According to DD-PBE0 on HSE06 geometries, a lithium-on-aluminum substitution complexed with a calcium-on-aluminum substitution in wurtzite AlN in P6₃mc (charge state 0, total spin 1/2, approximate point group C1) has an integrated spin density summed over all Al sites of 0.04 electrons, an integrated spin density summed over all Ca sites of 0.01 electrons, an integrated spin density summed over all Li sites of 0.05 electrons and an integrated spin density summed over all N sites of 0.90 electrons. At the r2SCAN on HSE06 geometries level, a lanthanum-on-aluminum substitution complexed with a fluorine-on-oxygen substitution in alpha-Al₂O₃ (charge state 0, total spin 1/2, approximate point group C1) (remark: this charge is never the stable one) shows an integrated spin density summed over all Al sites of 0.41 electrons, an integrated spin density summed over all F sites of 0.12 electrons, an integrated spin density summed over all La sites of 0.21 electrons and an integrated spin density summed over all O sites of 0.26 electrons.